Calculated properties

We ran revPBE on tetragonal Lu6ZnPbC2 in P4/mmm and found that its computed energy band gap is 0.00 eV.

When monoclinic Mg4HfSiO8 in C2/m ([010] axis strained uniaxially by -2%) is calculated with PBE, the computed energy band gap is 3.22 eV.